First-principles data

[r2SCAN-D4//PBE0-D3(BJ)] gas-phase reaction Rh(CO)4 → Rh(CO)3 + CO (remark: not checked against measurements): bond dissociation enthalpy (BDE) at 298 K = 116.7 kJ mol⁻¹
[r2SCAN+rVV10] CF4(ads) on dehydrated amorphous SiO2, 1.4 free OH per 100 Å², strained Si exposed, intact molecule, surface coverage 0.69 nm^-2 (remark: one small patch, and a learned potential made the glass; the surface is metastable, as it has a lower form): deformation energy of the substrate = 0.00 eV, ΔE_def of the adsorbate = 0.00 eV, interaction energy of the deformed adsorbate and surface = -0.34 eV, nonlocal correlation contribution to the adsorption energy (dispersion) = -0.22 eV, ΔZPE of adsorption = 0.02 eV, highest-frequency harmonic mode of the adsorbate = 1233 cm^-1
[transition-state theory on optB88-vdW//r2SCAN+rVV10] clean W(110) surface, methoxo(methyl)bis(methylcyclopentadienyl)hafnium adsorbed on a full inhibitor layer of 3-hexyne (bound by hexyne → C6H9* + ½ H2; 3.4 per nm²), 1.48 nm² surface unit cell, gas-phase pressure of 10 Pa (remark: not checked against measurements; with estimated vibrations): lg θeq for molecular adsorption at 250 °C, with no reactions considered = -6.9
[r2SCAN+rVV10//rev-vdW-DF2] step in which adsorbed Nb(CH3)3Cl2 and adsorbed SiI3 react to give adsorbed Nb(CH3)3Cl and adsorbed SiClI3 on Si-terminated NbSi2(10-12) (remark: the same calculation in rev-vdW-DF2 missed its lab check; only an estimate, as no saddle converged): activation energy relative to the separately adsorbed reactants = 1.34 eV
[ωB97M-V/SMD//B3LYP-D4] third intermediate in the aqueous cleavage of the Si-O bond of SiF3-OAs(OH)2 (a cluster model of arsenic-doped oxide) by HF with H3O⁺, 3 further explicit waters, etchant at 1 mol/L, its parts already together, associative path; at this point: adduct: Wiberg bond index of the Si–O bond to the leaving group = 0.43, net atomic charge of the silicon centre from intrinsic atomic orbitals = 2.00 e, intrinsic atomic orbital (IAO) charge of the departing oxygen = -0.76 e
[r2SCAN] Ag substituting for Si at the Σ11 (113)[1-10] symmetric tilt grain boundary in fluorite CoSi2, 2.13 solute atoms/nm²: nearest-neighbour Ag–Si spacing (minimum) = 2.48 Å, nearest-neighbour Ag–Co spacing (minimum) = 2.56 Å, net Bader charge of the Ag solute atom = -0.13 e, normal expansion relative to the clean grain boundary = 0.13 Å
[r2SCAN] aluminum (space group Fm-3m), fully relaxed (110)[1-10] shear deformation (remark: past the first instability in r2SCAN): shear force per unit deformed area at 20% shear strain = 6.10 GPa, shear force per unit deformed area at 21% shear strain = 6.06 GPa, shear force per unit deformed area at 21.9% shear strain = 5.92 GPa, shear force per unit deformed area at 22.8% shear strain = 5.65 GPa, shear force per unit deformed area at 24.5% shear strain = 4.46 GPa
[RPBE//rev-vdW-DF2] CHCCCH(ads) on IrSi(011) (b < a < c setting) with outermost Si layer (remark: the same calculation in rev-vdW-DF2 missed its lab check): energy of adsorption (negative = exothermic) = -2.00 eV, ΔEf [CH4(g)/H2(g) reference] = 7.01 eV
[PBE0-D3(BJ)] gaseous Rh(CO)3(NO): electric dipole moment = 0.07 D, HOMO energy, E_HOMO = -7.19 eV, calculated energy difference between the LUMO and the HOMO = 5.00 eV, ZPE correction to the electronic energy = 82.4 kJ mol⁻¹, standard absolute molar entropy, 298 K = 417 J/(mol K), wavenumber of the strongest IR-active mode in the harmonic approximation = 2132 cm^-1
[r2SCAN+rVV10//rev-vdW-DF2] decomposition of adsorbed CCHC to adsorbed CHC and adsorbed atomic carbon on the Ir(111) surface (remark: the same calculation in rev-vdW-DF2 missed its lab check): barrier height from the adsorbed reactant to the transition state = 1.22 eV
[r2SCAN] B substituting for Si at the Σ5 (310)[001] symmetric tilt grain boundary in fluorite NiSi2, most stable site, one solute atom per 0.92 nm²: smallest B-Si spacing around the B solute = 2.11 Å, smallest B-Ni spacing around the B solute = 2.14 Å, net Bader charge of the B solute = -1.25 e, atomic volume of the B solute (Voronoi) = 12.9 Å³
[HSE06] a Si dangling bond (backed by two C and one N) near the interface of nitrided SiO2 on 4H-SiC(11-20), 0.6 Å into the 4H-SiC from interface 1, total charge 0, reaction: Si-H → H in one of that atom's back bonds (remark: one path at one site in one model; the bonds that change differ from those named; this method missed its lab check): ΔE‡ (forward) = 3.25 eV, Ea,rev = 0.60 eV, reaction energy, ΔE = 2.66 eV
[ωB97X-D3(BJ)] gaseous TeMe(SiH3), name: methyl(silyl)tellurium: Hirshfeld charge on Te = -0.01 e, total Hirshfeld charge of the methyl group = -0.01 e, Hirshfeld partial charge on the silyl ligand = 0.02 e
[r2SCAN] gallium(III) arsenide (space group F-43m), Si on As's site at the As core of the 30° Shockley partial, Burgers vector 1/6⟨112⟩, line along ⟨110⟩, glide plane (111), core structure: glide set, with its core atoms paired along the line, one defect per 16.0 Å of line: distance between silicon and its closest atom in the bulk, charge -1 = 2.37 Å, net charge on the silicon atom from Löwdin population analysis, for the bulk defect with total charge -1 = -0.07 e
[r2SCAN-D4//PBE0-D3(BJ)] gas-phase reaction As(NiPr2)3 → As(NHiPr)(NiPr2)2 + propene (remark: not checked against measurements): reaction enthalpy ΔHr at T = 298 K = 36.7 kJ mol⁻¹
[r2SCAN] Zr adatom on Al-terminated D023 Al3Zr(110), most stable termination, unreconstructed (remark: not checked against measurements; its lowest form is Zr on Al's site plus Al adatom; uses lower magnetic states in which it wasn't relaxed): effective formation energy for the stoichiometric composition of the bulk at 300 °C, relative to that bulk = 1.52 eV
[ωB97X-D3(BJ)] gaseous HfCl2(NMe2)2⁺, doublet, cation of: dichlorobis(dimethylamido)hafnium: Hf–Cl distance (center to ligand) = 2.319 Å, distance from the Hf centre to the nearest ligand N atom = 1.979 Å, longest center-to-ligand Hf–N distance = 2.170 Å, Cl–Hf–Cl interatomic angle = 121 degrees, θ_min(Cl–Hf–N) = 106 degrees, widest Cl–Hf–N angle = 113 degrees
[PBE0-D3(BJ)] gas-phase reaction ZnHI → Zn + HI (remark: not checked against measurements): one-step activation enthalpy at 298 K = 245.3 kJ mol⁻¹, activation entropy ΔS‡ at T = 298 K and p = 1 bar for a single step = 19 J/(mol K)
[r2SCAN + a Boltzmann size-effect model] InCuPt2 (space group P4/mmm), monocrystalline with (111) top facet, current flow in the plane of that facet and normal to [10-1], zero surface specularity (remark: not checked against measurements; its bulk resistivity comes from a calculation that missed its lab check): 295 K resistivity of a square nanowire, 5 nm × 5 nm cross-section = 43.1 uOhm cm, 295 K resistivity of a square nanowire, 10 nm × 10 nm cross-section = 25.9 uOhm cm, 295 K resistivity of a square nanowire, 20 nm × 20 nm cross-section = 17.0 uOhm cm
[r2SCAN] amorphous In-Ga-Zn-O (In:Ga:Zn = 2:1:3), H atom (neighbours Zn at 1.71 Å (which has 3 O), Zn at 1.78 Å (4 O), Zn at 2.05 Å (4 O); nearest O at 2.52 and 2.60 Å) at interstitial H (charge 0; as H on metal; nearest metals Zn at 1.7 Å, Zn at 1.8 Å, Zn at 2.1 Å, Zn at 3.5 Å and Ga at 3.5 Å) (remark: a learned potential made the glass; the structure isn't a minimum in HSE06; this form is never the stable one in HSE06): s-channel spin population in the atom's projector augmented-wave sphere = 0.106 electrons
[LDA] bilayer of WSSe (S-W-Se from the bottom) in AbA CbC stacking, stacking sequence read from the bottom up, capital letters denote anions (remark: not checked against measurements): total energy referenced to the AbA BaB-stacked structure = 32.86 meV per unit cell, van der Waals gap (distance between facing atomic planes) = 3.150 Å, electrostatic potential difference (vacuum above minus vacuum below) = 1287.0 mV, interlayer shear frequency ωS in the rigid-layer model = 10.4 cm^-1, interlayer breathing mode frequency in the rigid-layer approximation = 23.0 cm^-1
[r2SCAN-D4//ωB97X-D3(BJ)] the gas-phase ion-pair formation e⁻ + Ir(CO)2 → Ir(CO)⁻ + CO⁺ + e⁻ (remark: not checked against measurements; includes a large, rough spin-orbit shift): thermochemical threshold at 0 K = 14.82 eV
[PBE0-D3(BJ)/SMD//B3LYP-D4 with no outer waters] aqueous conversion of [Si(C4H4O5)(OH)2(H2O)] (trigonal bipyramidal, singlet, ligand bound by 1 alcohol O and 1 carboxyl O, protonated at carboxyl O) to [Si(C4H5O5)(OH)3] (tetrahedral, singlet, ligand bound by 1 alcohol O, protonated at carboxyl O ×2), balanced by liquid water; ligand, in any protonation state: L-malate (remark: not checked against measurements): standard Gibbs free energy change at 25 °C = -11.3 kJ mol⁻¹
[r2SCAN] (Zn, Nb)-codoped GaN in the rocksalt structure (16.7% and 8.33% of cation sites, respectively), 0 GPa, Ga36Zn8Nb4N48 quasirandom supercell, single configuration (remark: the same calculation in r2SCAN+rVV10 missed its lab check): energy relative to the wurtzite-type (B4) structure = 739.9 meV per formula unit